sinoite (Si2ON2), Cl at an interstitial site | HSE06 hybrid DFT (remark: a lower state may be missing; this method missed its lab check on levels) | PL band width W(300 K) for electron capture by the 0 state 0.81 eV
α-Ga2O3, Fe at an interstitial site | HSE06 hybrid DFT (remark: a lower state may be missing; this method missed its lab check on levels) | PL band width W(300 K) for electron capture by the +3 state 0.69 eV
2H-WSe2 in No. 194, H at an interstitial site | DD-RSH-CAM (remark: not checked against measurements) | emission linewidth at 300 K for hole capture by the 0 charge state 0.30 eV
quartz-type GeO2, Ru dopant on a Ge site | DD-RSH-CAM | PL band width W(300 K) for electron capture by the +1 state 0.80 eV
YAl3N4 in Cm, Co on Al's site, an ordered alloy, on the 2a site with 4 N neighbours at a mean 1.96 Å | HSE06 hybrid DFT (remark: this method missed its lab check on levels) | PL band width W(300 K) for electron capture by the 0 state 0.56 eV
tetragonal PbTiO3 in P4mm, interstitial Co | DD-RSH-CAM (remark: a lower state may be missing; this method missed its lab check on levels) | emission linewidth at 300 K for hole capture by the +1 charge state 0.70 eV
4H-SiC in No. 186, Ba dopant on a Si site, site 2a, first coordination shell 4 × C, average site–C distance 1.88 Å | HSE06 hybrid DFT | PL band width W(300 K) for electron capture by the 0 state 0.42 eV
wurtzite BeO in P63mc, Si on O's site | DD-RSH-CAM | emission linewidth at 300 K for hole capture by the 0 charge state 0.88 eV
β-Si3N4, Ga dopant on a Si site | DD-RSH-CAM (remark: this method missed its lab check on levels) | PL band width W(300 K) for electron capture by the 0 state 0.72 eV
monoclinic HfO2 in P21/c, Rh on Hf's site | HSE06 hybrid DFT | PL band width W(300 K) for electron capture by the 0 state 0.61 eV
rutile (TiO2), Pd at an interstitial site | DD-RSH-CAM (remark: a lower state may be missing; this method missed its lab check on levels) | emission linewidth at 300 K for hole capture by the +3 charge state 0.74 eV
ZrO2 in No. 137, Ce dopant on a Zr site | DD-RSH-CAM (remark: not checked against measurements) | emission linewidth at 300 K for hole capture by the -1 charge state 0.72 eV
tetragonal BaTiO3, Cu dopant on a Ba site | DD-RSH-CAM (remark: the perfect host is probably unstable at 0 K; this method missed its lab check on levels) | PL band width W(300 K) for electron capture by the +1 state 0.71 eV
zinc-blende GaAs in No. 216, C dopant on a Ga site | HSE06 hybrid DFT (remark: this method missed its lab check on levels) | emission linewidth at 300 K for hole capture by the 0 charge state 0.24 eV
CuAu-ordered GaAlAs2 in No. 115, Ag dopant on a Ga site, ordered alloy | DD-RSH-CAM | PL band width W(300 K) for electron capture by the -1 state 0.21 eV
gamma-InSe in No. 160, B dopant on a Se site, site 3a, first coordination shell 3 × In, average site–In distance 2.65 Å | DD-RSH-CAM | PL band width W(300 K) for electron capture by the 0 state 0.32 eV
HfZrO4 in No. 65, Co dopant on a Zr site | HSE06 hybrid DFT (remark: this method missed its lab check on levels) | PL band width W(300 K) for electron capture by the -1 state 0.72 eV
alpha-AlF3 in R-3c, As on F's site | HSE06 hybrid DFT | emission linewidth at 300 K for hole capture by the 0 charge state 0.80 eV
rock-salt MgO, Sr dopant on a Mg site | DD-RSH-CAM | PL band width W(300 K) for electron capture by the +1 state 0.78 eV
molybdenite (MoS2) in No. 194, Rh dopant on a Mo site | DD-RSH-CAM | PL band width W(300 K) for electron capture by the 0 state 0.19 eV